## gaseous WO2(NMe2), name: (dimethylamido)dioxotungsten
CCSD(T)//ωB97X-D3(BJ) results
remark: not checked against measurements
ionization energy without geometry relaxation: 8.59 eV
adiabatic ionization energy: 8.03 eV
EA (vertical): 1.60 eV
adiabatic electron affinity Eea: 1.80 eV
anion vertical electron detachment energy (VEDE): 1.83 eV

## gaseous AlHMe, name: hydrido(methyl)aluminium
ωB97M-V//ωB97X-D3(BJ) results
remark: not checked against measurements
ionization energy without geometry relaxation: 7.26 eV
EA (vertical): 0.63 eV
adiabatic electron affinity Eea: 0.97 eV
anion vertical electron detachment energy (VEDE): 1.21 eV

## gaseous Lu(OH)3, name: trihydroxolutetium
CCSD(T)//ωB97X-D3(BJ) results
remark: not checked against measurements
ionization energy without geometry relaxation: 10.74 eV
adiabatic ionization energy: 10.00 eV
EA (vertical): 0.17 eV
adiabatic electron affinity Eea: 0.47 eV
anion vertical electron detachment energy (VEDE): 0.69 eV

## gaseous RuCl4, name: ruthenium tetrachloride
ωB97M-V//ωB97X-D3(BJ) results
remark: not checked against measurements; a ground state's spin is unsure
ionization energy without geometry relaxation: 9.90 eV
adiabatic ionization energy: 9.84 eV
EA (vertical): 3.07 eV
adiabatic electron affinity Eea: 4.25 eV

## gaseous TiFCl3, name: trichlorofluorotitanium
ωB97M-V//ωB97X-D3(BJ) results
ionization energy without geometry relaxation: 11.95 eV

## gaseous WOI, name: iodooxotungsten
ωB97M-V//ωB97X-D3(BJ) results
remark: not checked against measurements
ionization energy without geometry relaxation: 8.66 eV
adiabatic ionization energy: 8.24 eV

## gaseous Mo(CO)2(PF3), name: dicarbonyl(trifluorophosphine)molybdenum
PBE0-D3(BJ)//ωB97X-D3(BJ) results
remark: not checked against measurements
ionization energy without geometry relaxation: 8.41 eV
adiabatic ionization energy: 8.06 eV
EA (vertical): 1.33 eV
adiabatic electron affinity Eea: 1.43 eV
anion vertical electron detachment energy (VEDE): 1.51 eV

## gaseous Al(NEtMe)3, name: tris(ethylmethylamido)aluminium
r2SCAN-D4//ωB97X-D3(BJ) results
remark: this method's mean absolute error is over its lab check's limit
ionization energy without geometry relaxation: 7.02 eV